SevenNet-0 (machine-learned potential) run on MgAs2O6 (space group P-31m) finished: lowest optical phonon at the zone centre (negative if imaginary) = 181.6 cm⁻¹
PET-OMAD-S (machine-learned potential) run on ordered MoGe0.4Si0.6 (space group P4/mmm) finished: lowest optical phonon at the zone centre (negative if imaginary) = 53.53 cm⁻¹
DFT (PBEsol) run on cubic perovskite BaNbO3 (space group Pm-3m) finished: lowest optical phonon at the zone centre (negative if imaginary) = 130.5 cm⁻¹
DFT (PBEsol) run on GeSi2C3 (space group P3m1), on the lattice of TiSi2C3 finished: lowest optical phonon at the zone centre (negative if imaginary) = 112.4 cm⁻¹, mean electronic relative permittivity = 7.559, long-wavelength refractive index (mean over directions) = 2.749, birefringence (extraordinary less ordinary index) = 0.075
hybrid DFT (HSE06) run on Sr2Zn (space group I4/mmm) finished: lowest optical phonon at the zone centre (negative if imaginary) = 69.84 cm⁻¹
DFT (r2SCAN) run on Sn2GePb5 (space group Pm) finished: lowest optical phonon at the zone centre (negative if imaginary) = 10.10 cm⁻¹
DFT (r2SCAN) run on Cs2SrCd2S4 (space group C2/m) finished: lowest optical phonon at the zone centre (negative if imaginary) = 39.56 cm⁻¹, mean electronic relative permittivity = 4.149, long-wavelength refractive index (mean over directions) = 2.037
PET-OMAD-S (machine-learned potential) run on CaLaSbTe (space group R3m) finished: lowest optical phonon at the zone centre (negative if imaginary) = 88.51 cm⁻¹
PET-MAD-S 1.6 (machine-learned potential) run on RbCaCl3 (space group Pm-3m) finished: lowest optical phonon at the zone centre (negative if imaginary) = 23.66 cm⁻¹
HISS run on IrGaGe (space group F-43m), at the lattice parameters of CoGaGe finished: lowest optical phonon at the zone centre (negative if imaginary) = 248.2 cm⁻¹
hybrid DFT (HSE06) run on Cs2HfSe3 (space group Cmcm) finished: lowest optical phonon at the zone centre (negative if imaginary) = 24.49 cm⁻¹
hybrid DFT (HSE06) run on SrCdS2O8 (space group P-3m1) finished: lowest optical phonon at the zone centre (negative if imaginary) = -44.86 cm⁻¹
WC run on KNa2P (space group Pmmn), +0.75% biaxial strain in the (001) plane finished: lowest optical phonon at the zone centre (negative if imaginary) = 47.46 cm⁻¹
DFT (PBEsol) run on MgCd2Hg2Te5 (space group Imm2) finished: lowest optical phonon at the zone centre (negative if imaginary) = 20.10 cm⁻¹, mean lattice thermal conductivity at 300 K with a single isotope of each element = 1.345 W/(m K)
PET-OMat-S (machine-learned potential) run on PtSi4C4Sn (space group P3m1), +1.5% biaxial strain in (11-20), no Poisson relaxation finished: lowest optical phonon at the zone centre (negative if imaginary) = 53.56 cm⁻¹
BLYP+D3 run on rock-salt CaO (space group Fm-3m), +2% biaxial strain in the (110) plane, other dimensions held finished: lowest optical phonon at the zone centre (negative if imaginary) = 238.0 cm⁻¹
DFT (r2SCAN) run on Hf4InGa (space group C2/m) finished: lowest optical phonon at the zone centre (negative if imaginary) = 43.19 cm⁻¹
DFT (PBEsol) run on NbRh7 (space group Fm-3m) finished: lowest optical phonon at the zone centre (negative if imaginary) = 117.6 cm⁻¹, electron-phonon coupling constant λ = 0.404, electrons' mean free path at 300 K = 7.036 nm
DFT (PBEsol) run on Zn3GaAlSe6 (space group R3m) finished: lowest optical phonon at the zone centre (negative if imaginary) = 27.63 cm⁻¹
MACE-MPA-0 (machine-learned potential) run on WMo5N3 (space group P3m1) finished: lowest optical phonon at the zone centre (negative if imaginary) = 43.50 cm⁻¹
hybrid DFT (HSE06) run on HfSi (space group Cmcm) finished: lowest optical phonon at the zone centre (negative if imaginary) = 117.3 cm⁻¹
MACE-MPA-0 (machine-learned potential) run on IrRhZnGa (space group F-43m), +3% (110) biaxial strain finished: lowest optical phonon at the zone centre (negative if imaginary) = 128.2 cm⁻¹
DFT (r2SCAN) run on CaGa2S2Te2 (space group C2) finished: lowest optical phonon at the zone centre (negative if imaginary) = 50.06 cm⁻¹, mean electronic relative permittivity = 5.854, long-wavelength refractive index (mean over directions) = 2.420
HISS run on WNi2 (space group Cmcm) finished: lowest optical phonon at the zone centre (negative if imaginary) = 119.7 cm⁻¹